DFT results

## NbTa3 (Immm, orthorhombic), 8 GPa
DFT (PBEsol) results
mean atomic volume: 17.0 Å³ per atom

## Ti6PdCd (Pm-3, cubic)
SCAN+rVV10 results
DOS within ~0.2 eV of E_F: 1.133 states/eV per atom

## V2Te (P4/nmm, tetragonal)
r2SCAN+D3(BJ) results
remark: without LO-TO splitting
highest-frequency Γ mode without LO–TO splitting: 314 cm⁻¹

## CaZrBi2 (R-3m, rhombohedral), uniaxial [1-100] strain of -1.2%
DFT (PBEsol) results
lowest zone-centre optic mode frequency (negative when imaginary): 86.18 cm⁻¹

## NbO (Pm-3m), at 10 GPa
PBEsol+DMFT results
long-time d-shell moment in the paramagnet (maximum over sites): 0.092 Bohr magnetons
largest instantaneous d-shell magnetic moment: 1.578 Bohr magnetons
quasiparticle mass renormalisation: 1.122

## PtNiSe4 (P2/m, monoclinic), in the PtNiS4 lattice
HSE06+D3(BJ) results
remark: without LO-TO splitting
highest-frequency Γ mode without LO–TO splitting: 341 cm⁻¹

## Pb2TeBrCl (C2/m)
HSE06 hybrid DFT results
remark: doubtful: it includes the strain energy of another functional's geometry
formation energy referenced to the R-3m phases of Pb2TeBr2 and Pb2TeCl2: -0.038 meV atom⁻¹

## Sc3Co2Ga (P4/mmm, tetragonal), uniaxial [001] strain of -1.2%
DFT (PBEsol) results
magnetic moment per atom: 0.11 μB/atom

## InPOS3 (P1, triclinic)
TASK results
remark: doubtful
hole eff. mass (directional harmonic avg.): 1.477 m_0

## WTiSiGe (Pmm2, orthorhombic)
DFT-LDA results
DOS within ~0.2 eV of E_F: 0.414 states/eV per atom

## Ca2LaAlN (P4/mmm, tetragonal)
PET-MAD-S 1.6 (machine-learned potential) results
remark: without LO-TO splitting
highest-frequency Γ mode without LO–TO splitting: 315 cm⁻¹

## AlNb2B6 (P6/mmm, hexagonal)
r2SCAN meta-GGA results
E_form: -0.49 eV atom⁻¹

## NBrCl (P-1, triclinic), biaxially strained by +1.6% in the (100) plane
HSE06+D3 results
mean atomic volume: 30.3 Å³ per atom

## Ba2AuO2Cl (R-3m, rhombohedral), biaxially strained by +2% in the (11-20) plane
DFT (PBEsol) results
mean atomic volume: 25.7 Å³ per atom

## Sc2AlSiGe (Imm2, orthorhombic)
r2SCAN meta-GGA results
remark: without LO-TO splitting
highest-frequency Γ mode without LO–TO splitting: 388 cm⁻¹

## Mo2InGaO8 (Imm2, orthorhombic)
r2SCAN meta-GGA results
mean atomic volume: 11.3 Å³ per atom